Calculated properties

[r²SCAN] ZrTi₃Ge₂ in Fmm2: formation energy per atom = -0.6 eV per atom
[HSE06] SrMgGa₄ in P6̄m2 (remark: doubtful: it includes the strain energy of another functional's geometry): formation energy per atom = -0.3 eV per atom